First-principles data

| Crystal | System | Functional | Remark | log10 of the ratio of the uptake rate on Ru(0001) to that on SiOCH at 150 °C |
|---|---|---|---|---|
| bare Ru(0001) vs. methylated a-SiO2 as a SiOCH model (2.8 nm⁻² Si-CH3, 1.4 nm⁻² OH) | initial uptake of (ethylcyclopentadienyl)(pyrrolyl)ruthenium after the inhibitor acetylacetone (enol) (100 Pa; a layer with a one-molecule gap in each cell wherever it stays), P_prec = 10 Pa | transition-state theory on optB88-vdW//r2SCAN+rVV10 (no better than guessing on published processes) | r2SCAN+rVV10 missed its lab check on sticking probabilities; first steps on ideal surfaces, not a film's selectivity; one patch of a glass that a learned potential made; the slab may have a lower form; this approach missed its lab check on selectivity; uptake on Ru(0001) is rough | 10.0 |